Simulation summary

compound & system & functional & remark & O 1s binding energy shift in the initial-state approximation, relative to the O mean in the pristine film [eV] & initial-state contribution to the O 1s binding energy shift, referenced to the same atom with no defect present [eV] \\
\hline
non-crystalline InGaZnO$_4$ formed by cooling at 270 kelvin per picosecond & O atom (bonded to 2 Ga and 1 Zn; 3.74 Å from the defect) at interstitial H (charge +1; as a hydroxyl; nearest metals Ga at 2.3 Å, Ga at 2.7 Å, Zn at 2.7 Å, In at 2.8 Å and Zn at 3.0 Å) & r²SCAN & not checked against measurements; a learned potential made the glass; without the cell's charged background, about 0.2 eV higher per unit of positive charge; with the core hole its sign may differ & 0.11 & 0.04 \\